DFT results

With r2SCAN+SOC, we obtain for tetragonal Pt₃Pd (I4/mmm) (+1.5% biaxial strain in the (001) plane) a density of states within about 0.2 eV of the Fermi level of 1.593 states/eV per atom, a mean Fermi velocity of 2.774 10⁵ m/s, an energy relative to the unstrained cell of 4.026 meV/atom and a mean in-plane stress, positive in tension of 2.611 GPa.
With r2SCAN+SOC, we obtain for tetragonal Rh₂PtGa (P4/mmm) (on the lattice of Rh2PtSn) a density of states within about 0.2 eV of the Fermi level of 0.872 states/eV per atom and a mean Fermi velocity of 3.550 10⁵ m/s.
With PBEsol, we obtain for hexagonal Ba₂CuZnGa₂ (P6̄m2) a density of states within about 0.2 eV of the Fermi level of 1.015 states/eV per atom, a Drude plasma energy (mean over directions) of 4.006 eV, a Drude plasma energy (in the basal plane) of 4.473 eV, a resistivity times mean free path, ρλ (mean over directions) of 13.71 10⁻¹⁶ Ω m² and a resistivity times mean free path, ρλ (in the basal plane) of 12.23 10⁻¹⁶ Ω m².
Calculations on cubic Y₃TiO (Pm3̄m) (on the lattice of Y3ZrO) with LDA yield a density of states within about 0.2 eV of the Fermi level of 1.328 states/eV per atom.
Calculations on orthorhombic Au₃Cu₂ (Immm) with r²SCAN yield a density of states within about 0.2 eV of the Fermi level of 0.262 states/eV per atom.
With OFR2, we obtain for Pd5SnSi (P4/mmm) a density of states within about 0.2 eV of the Fermi level of 0.145 states/eV per atom.
Calculations on tetragonal Hf₄ZnGa (I422) with revTPSS yield a density of states within about 0.2 eV of the Fermi level of 0.858 states/eV per atom.
Calculations on TiAu4 (I4/m) (-0.75% uniaxial strain along [100]) with HSE06 yield a density of states within about 0.2 eV of the Fermi level of 0.356 states/eV per atom, an energy relative to the unstrained cell of 0.297 meV/atom and a uniaxial stress, positive in tension of -0.525 GPa.